Simulation summary

RbIn₂TiCl₆ in R3, -0.75% biaxial strain in the (0001) plane
functional: MS-B86bl
net spin moment: 0.10 μB per atom

akimotoite (MgSiO₃) in R-3, +3% biaxial strain in the (11-20) plane
functional: TASK
optical transition energy (median): 15.97 eV

HgMoF₆ in P6₃/mmc
functional: DFT-HSE06
theoretical band gap Eg: 0.73 eV

CsTlTcFCl₅ in P4mm
functional: HISS
remark: doubtful: the run may have ended in a false, metastable or unconverged electronic or spin state
theoretical band gap Eg: 0.00 eV

VGa₂ in Fddd
functional: DFT (LDA)
remark: doubtful: it includes the strain energy of another functional's geometry
formation energy from the elements: -0.05 eV/atom

Co₂Pd₂GeSi in P4mm
functional: DFT-r2SCAN
density of electronic states g(E) within roughly 0.2 eV on either side of the Fermi level: 0.519 states/eV per atom
spin polarization near the Fermi level: -50.31 %
maximum site-projected spin moment: 1.550 Bohr magnetons

Cu₂ZnGa₂S₅ in Cm, +2.4% biaxial strain in the (010) plane
functional: DFT-PBEsol
effective mass of electrons: 0.11 m0

Co₅Pd₂ in C2/m
functional: WC
theoretical band gap Eg: 0.00 eV

Ru2B3 in P63/mmc
functional: TPSS
density of electronic states g(E) within roughly 0.2 eV on either side of the Fermi level: 0.189 states/eV per atom

RbNa₂Bi in Pmmn
functional: WC
remark: without LO-TO splitting
highest Γ-point phonon frequency: 178 1/cm

GeHfO₃ in Pm-3m, at 12 GPa
functional: TASK
remark: doubtful
hole conductivity effective mass (directional harmonic mean): 1.522 m0

ScZrSnN in P-6m2, on the lattice of ScTiSnN
functional: DFT-HSE06
theoretical band gap Eg: 0.00 eV

chalcopyrite CuAlS₂ in I-42d
functional: DFT (LDA)
Voigt–Reuss–Hill shear modulus: 38.43 GPa
VRH Young's modulus: 101.7 GPa
elastic stiffness c11: 127.0 GPa
elastic stiffness c12: 78.37 GPa
elastic stiffness c13: 80.29 GPa

CaLa₃Te₄ in Cmmm
functional: DFT-PBEsol
density of electronic states g(E) within roughly 0.2 eV on either side of the Fermi level: 0.569 states/eV per atom

BaNbP₂ in R-3m
functional: DFT-PBEsol
density of electronic states g(E) within roughly 0.2 eV on either side of the Fermi level: 0.596 states/eV per atom
average Fermi velocity: 3.812 10⁵ m/s

Tl₂PbMo₂O₈ in R-3m
functional: MACE-MPA-0 (machine-learned potential)
atomic volume: 19.0 Å³/atom